Calculated properties

LiHfAl2 (space group Fm-3m), (111) surface; DFT (PBEsol); surface energy σ 1.29 J/m^2
AgAu2Al3O6 (space group C2/m), (13-1) surface; r2SCAN meta-GGA; surface energy σ 1.00 J/m^2